## gaseous C3H8, name: propane
r2SCAN-D4//ωB97X-D3(BJ) results
AIE: 10.42 eV

## aqueous cleavage of the Si-O bond of SiF3-OSO2OH (a cluster model of SiO2 in sulfuric acid) by water (helped by H3PO4), 3 further explicit waters, etchant at 1 mol/L, associative path
ωB97M-V/SMD//B3LYP-D4 results
remark: this method missed its lab check
Gibbs free energy of the reactant complex relative to the separated reactants at 25 °C: -45.1 kJ mol⁻¹
ΔG_TS1 relative to the sum of the isolated reactants (Si–O bond making, T = 25 °C): -31.0 kJ mol⁻¹
free energy of intermediate 1 (adduct) at 25 °C with respect to the separated reactants: -51.8 kJ mol⁻¹
ΔG(separated reactants → transition state 2) for forming the Si–O bond at 25 °C: -28.5 kJ mol⁻¹
ΔG of the second intermediate vs. separated reactants (adduct, 25 °C): -63.4 kJ mol⁻¹
ΔG(INT3, adduct) vs. separated reactants at 25 °C: -50.3 kJ mol⁻¹

## a-SiO2 surface with OH coverage of 4.1 nm⁻², etch step (*O)Si(OH)3 + H2O(g) + H2O(g) → *OH + H2O(g) + Si(OH)4(g) (H2O breaking the last Si-O back bond, with a second H2O as the proton's relay; once the site has reacted with 2 H2O), at the Si that starts bonded to O at 1.61, O at 1.61, O at 1.63 and O at 1.65 Å, whose 1.63 Å bond breaks, 1.45 nm² cell
transition-state theory on HSE06-D3(BJ)//r2SCAN+rVV10 with a CCSD(T) cluster correction results
remark: r2SCAN+rVV10 missed its lab check on barriers; a higher saddle may lie on the way; one patch of a glass that a learned potential made; one site of one small amorphous model; the products lie above the transition state; the surface is metastable, as it has a lower form
log10 of the rate constant in s⁻¹ for reaction from the adsorbed state at 25 °C: -19.4
log10 of the rate constant in s⁻¹ for reaction from the adsorbed state at 250 °C: -6.7
log10 of the rate constant in s⁻¹ for reaction from the adsorbed state at 600 °C: -0.1

## hydrolysis of the Ge–H bond in the germanium cluster model GeH(GeH3)2–H in aqueous solution, 4 further explicit waters, in pure water, direct path with no adduct
ωB97M-V/C-PCM//B3LYP-D4 results
remark: this method missed its lab check; ωB97M-V's barriers for Ge and SiGe are far above those from measured etch rates
effective activation Gibbs energy at 25 °C (maximum rise above the lowest preceding minimum, reactants included): 205.6 kJ mol⁻¹
lg(k/s⁻¹) per bond from Eyring theory in pure H2O at 25 °C: -23.2

## interstitial Cu in PSG, P/Si = 0.125, mean over cells' lowest sites
r²SCAN results
remark: not checked against measurements; the glass is a bond-switching model
trap level E_t − E_v (2+/+): 0.42 eV
trap level E_t − E_v (+/-): 3.61 eV

## monoclinic HfO2 [P21/c], Au on Hf's site, net spin 0 μB at charge -1 and 1 μB at charge -2
DD-r2SCAN results
remark: such values missed their lab check
E_rel (q = -1, from the q = -2 geometry): 1.38 eV
S_HR in charge state -1, from the geometry of charge state -2: 30
effective vibrational energy ħΩ of the charge -1 state along the -1/-2 configuration coordinate: 41 meV
E_rel (q = -2, from the q = -1 geometry): 1.44 eV
S_HR in charge state -2, from the geometry of charge state -1: 35
effective vibrational energy ħΩ of the charge -2 state along the -1/-2 configuration coordinate: 37 meV

## SiMe2(OMe)2 adsorbed on bare Cu(111), coverage 1.14 per nm², intact
rev-vdW-DF2 results
remark: the same calculation in r2SCAN+rVV10 missed its lab check
energy of adsorption, negative when adsorption is favorable: -0.57 eV

## layered hexagonal AlN alloyed with Ca and Si (25% and 25% of the cation sublattice, respectively), flat layers imposed, stress-free, one quasi-random Al24Ca12Si12N48 cell
r2SCAN+rVV10 results
remark: not checked against measurements
energy above the wurtzite phase: 318.6 meV per formula unit